{"formula": "TlNdO3", "sg": "Ibca", "xc": "DFT-r2SCAN", "bulk modulus [GPa]": 121}
{"formula": "Ru2SnP2", "sg": "I4/mmm, #139", "xc": "r2SCAN+rVV10", "bulk modulus [GPa]": 167}